Simulation summary

Q: What does HSE06 give for a Ge vacancy near the interface of SiO2 on relaxed Si0.25Ge0.75(001) (6.1 Å into the Si0.25Ge0.75 from interface 2, at a site bonded to 3 Ge + 1 Si, Fermi level at the VBM of Si0.25Ge0.75, against Ge) (remark: one site in one model; not converged with the cell's size; not checked against measurements)?
A: The formation energy, charge state +1 is 3.70 eV.

Q: What does rev-vdW-DF2 give for AlH2(N(CH3)3) adsorbed on Al/Cu-terminated η2-CuAl(001) (axes b < c < a) (remark: this method missed its lab check)?
A: The ΔE$_{form}$ (ref. Al(s), CH$_{4}$(g), NH$_{3}$(g), H$_{2}$(g)) is 0.90 eV.

Q: What does HISS give for a Ga vacancy near the interface of Al2O3 on As-terminated In0.5Ga0.5As(001) (8.3 Å into the In0.5Ga0.5As from interface 1, the upper As-terminated (001) face of In0.5Ga0.5As against Al2O3, at a site bonded to 4 As, Fermi level at the VBM of In0.5Ga0.5As, against α-Ga) (remark: one site in one model; the defect moves or rebonds away from this site; a hybrid's energy for a metal is a doubtful reference; not checked against measurements)?
A: The formation energy, charge state 0 is 3.95 eV.

Q: What does optB88-vdW//rev-vdW-DF2 give for N atom on Rh(111) precovered with 2.5 N,N′-dimethylacetamidinate (Me-amd) groups per nm² (1.57 nm² cell, Me-amd: N,N'-dimethylacetamidinate) (remark: the same calculation in rev-vdW-DF2 missed its lab check on clean surfaces)?
A: The formation energy (reference species: NH$_{3}$(g), H$_{2}$(g)) is 0.33 eV.

Task: estimate the HSE06 result for a Ga vacancy near the interface of SiO2 on the polar faces of GaN (0.6 Å into the GaN from interface 1, the Ga face, (0001), of GaN against SiO2, at a site bonded to 3 N + 1 O, Fermi level at the VBM of GaN, against α-Ga) (remark: one site in one model; includes a wider rearrangement of the stack; a hybrid's energy for a metal is a doubtful reference; not checked against measurements).
Answer: formation energy, charge state +4 1.06 eV, formation energy, charge state +1 2.97 eV and formation energy, charge state -2 11.00 eV

Task: estimate the HISS result for a Si vacancy near the interface of Al2O3 on 4H-SiC(0001) (4.0 Å into the 4H-SiC from interface 2, the C face, (000-1), of 4H-SiC against Al2O3, at a site bonded to 4 C, Fermi level at the VBM of 4H-SiC, against Si) (remark: one site in one model; the defect moves or rebonds away from this site; not checked against measurements).
Answer: formation energy, charge state +2 4.02 eV and formation energy, charge state +1 5.60 eV

Q: What does HSE06 give for O vacancy in amorphous Sn–Zn–O with a cation ratio Sn:Zn of 1:1 (mean over 14 sites with 2 Sn + 1 Zn around the O site, Fermi level at the conduction band minimum, against ½O2) (remark: a learned potential made the glass; not checked against measurements)?
A: The formation energy of the defect in the +2 charge state is 3.36 eV.

Task: estimate the optB88-vdW//rev-vdW-DF2 result for CH3CHOH adsorbed on Ru(0001) precovered with 1.9 chd per nm² (1.59 nm² cell, chd: 1,3-cyclohexadiene) (remark: the same calculation in rev-vdW-DF2 missed its lab check on clean surfaces).
Answer: formation energy referenced to gas-phase CH$_{4}$, H$_{2}$O and H$_{2}$ 1.25 eV

Q: What does RPBE//rev-vdW-DF2 give for atomic O adsorbed on Si-terminated HfSi(210) (axes b < c < a) (remark: the same calculation in rev-vdW-DF2 missed its lab check)?
A: The formation energy (reference species: H$_{2}$O(g), H$_{2}$(g)) is -1.29 eV.

Q: What does optB88-vdW//rev-vdW-DF2 give for H adsorbed at the Ni termination of δ-Ni$_{2}$Si(100) (b < a < c axis convention) in the presence of 15.3 pre-adsorbed Si per nm² (1.05 nm² cell) (remark: the same calculation in rev-vdW-DF2 missed its lab check on clean surfaces)?
A: The formation energy E$_{f}$ with respect to gaseous H$_{2}$ is -0.39 eV and the E$_{ads}$ − E$_{ads}$(clean surface), positive if weaker is -0.18 eV.

Q: What does optB88-vdW//rev-vdW-DF2 give for H_ad on Cp/Ir(111) with a Cp surface density of 1.9 nm⁻² (1.61 nm² cell) (remark: the same calculation in rev-vdW-DF2 missed its lab check on clean surfaces; the layer has a lower arrangement that the search missed)?
A: The formation energy E$_{f}$ with respect to gaseous H$_{2}$ is -0.49 eV.

Task: estimate the r2SCAN result for an interstitial O2 molecule in amorphous In-Ga oxide (In:Ga = 1:5) (at a site beside a void where it rests at charge 0 as a triplet O2 molecule, with O bonded to no metal, and O bonded to no metal, Fermi level at the conduction band minimum, against O2 gas) (remark: a learned potential made the glass; not checked against measurements, and a related check on crystals missed; without dispersion; one site in one model).
Answer: formation energy of the defect in the -1 charge state -0.36 eV and formation energy of the defect in the -2 charge state -0.87 eV

Q: What does HSE06 give for interstitial oxygen near the HfO$_{2}$/Si(001) heterointerface (0.5 Å into the amorphous HfO2 from interface 1, the upper (001) face of Si against HfO2, bonded to 1 Hf + 2 Si at charge 0, bonded to 1 Hf + 1 Si at charge -2, Fermi level at the VBM of Si, against O2 molecules) (remark: one site in one model; the defect moves or rebonds away from this site; not converged with the cell's size; not checked against measurements)?
A: The formation energy, charge state 0 is -4.28 eV.

Q: What does optB88-vdW//rev-vdW-DF2 give for CH$_{2}$CHCHCH$_{2}$-precovered Mo(110) (1.8 CH$_{2}$CHCHCH$_{2}$ per nm²) with adsorbed OH (1.12 nm² cell) (remark: the same calculation in rev-vdW-DF2 missed its lab check on clean surfaces; the layer has a lower arrangement that the search missed)?
A: The formation energy (reference species: H$_{2}$O(g), H$_{2}$(g)) is -1.36 eV and the E$_{ads}$ − E$_{ads}$(clean surface), positive if weaker is 0.11 eV.

Task: estimate the HSE06 result for an O vacancy near the interface of monoclinic ZrO$_{2}$(001) on amorphous SiO$_{2}$ (6.2 Å into the amorphous SiO2 from interface 2, at a site bonded to 2 Si, Fermi level at the VBM of monoclinic ZrO2, against O2 molecules) (remark: one site in one model; includes a wider rearrangement of the stack; not checked against measurements).
Answer: formation energy, charge state +1 3.33 eV

Task: estimate the HSE06 result for interstitial O near the interface of amorphous SiO2 on amorphous InGaZnO4 (model 2) (6.3 Å into the amorphous InGaZnO4 from interface 2, bonded to 1 Ga + 1 In + 1 Zn at charge +2, bonded to 1 Ga + 1 In + 1 Zn at charge -2, Fermi level at the VBM of amorphous InGaZnO4, against O2 molecules) (remark: one site in one model; not checked against measurements).
Answer: formation energy, charge state +2 -0.80 eV and formation energy, charge state +1 0.05 eV

Task: estimate the optB88-vdW//rev-vdW-DF2 result for Ti(CH$_{2}$)Cl$_{3}$(ads) on the mixed Si–Ti termination of C54-TiSi$_{2}$(131) (unit cell edges a < b < c) (remark: the same calculation in rev-vdW-DF2 missed its lab check; some starts fell apart, so it may be short-lived).
Answer: ΔE$_{form}$ (ref. Ti(s), CH$_{4}$(g), HCl(g), H$_{2}$(g)) -6.30 eV

Q: What does r2SCAN+rVV10//rev-vdW-DF2 give for AlH$_{3}$Cl adsorbed on the (100) facet of NiAl with Al as the terminating layer (remark: the same calculation in rev-vdW-DF2 missed its lab check)?
A: The reaction energy of formation from solid aluminum, gaseous HCl and gaseous H$_{2}$ is -3.71 eV.

Q: What does r2SCAN give for an O interstitial near the Al$_{2}$SiO$_{5}$/GaN(0001) interface (0.4 Å into the amorphous Al2SiO5 from interface 2, the N face, (000-1), of GaN against Al2SiO5, bonded to 1 H + 1 N at charge 0, bonded to 2 Al at charge -2, Fermi level at the VBM of GaN, against O2 molecules) (remark: one site in one model; includes a wider rearrangement of the stack; not checked against measurements)?
A: The formation energy, charge state -2 is 0.23 eV.

Q: What does HISS give for interstitial O atom in the vicinity of the a-HfO$_{2}$/a-In$_{3}$GaZn$_{2}$O$_{8}$ interface (5.1 Å into the amorphous HfO2 from interface 1, bonded to 2 Hf + 1 O at charge 0, bonded to 3 Hf at charge -2, Fermi level at the VBM of amorphous In3GaZn2O8, against O2 molecules) (remark: one site in one model; not checked against measurements)?
A: The formation energy, charge state 0 is 0.65 eV and the formation energy, charge state -2 is 3.85 eV.

Task: estimate the HISS result for lanthanum substituting for silicon near the interface of amorphous La$_{2}$O$_{3}$ on amorphous SiO$_{2}$ (3.0 Å into the amorphous SiO2 from interface 1, at a site bonded to 4 O, Fermi level at the VBM of amorphous La2O3, against double hcp La and Si) (remark: one site in one model; includes a wider rearrangement of the stack; not converged with the cell's size; a hybrid's energy for a metal is a doubtful reference; not checked against measurements).
Answer: formation energy, charge state -1 1.72 eV

Task: estimate the RPBE//rev-vdW-DF2 result for Ir(CH$_{2}$CHCH) adsorbed on Si-terminated IrSi(011) (axes b < a < c) with 2.5 Cl per nm² adsorbed beforehand (1.57 nm² cell) (remark: the same calculation in rev-vdW-DF2 missed its lab check on clean surfaces).
Answer: reaction energy of formation from solid iridium, gaseous CH$_{4}$ and gaseous H$_{2}$ 4.19 eV and E$_{ads}$ − E$_{ads}$(clean surface), positive if weaker 0.00 eV

Task: estimate the rev-vdW-DF2 result for AlH2 adsorbed on Al/Ru-terminated RuAl(110) (remark: this method missed its lab check).
Answer: formation energy using bulk aluminum and the gas-phase H$_{2}$ molecule as references -1.81 eV

Task: estimate the HSE06 result for In-for-P substitution near the interface of Al$_{2}$O$_{3}$ with In-terminated InP(001) (4.7 Å into the InP from interface 2, the lower cation-terminated (001) face of InP against Al2O3, at a site bonded to 4 In, Fermi level at the VBM of InP, against tetragonal In and black P) (remark: one site in one model; includes a wider rearrangement of the stack; not converged with the cell's size; a hybrid's energy for a metal is a doubtful reference; not checked against measurements).
Answer: formation energy, charge state +4 0.99 eV and formation energy, charge state +3 1.28 eV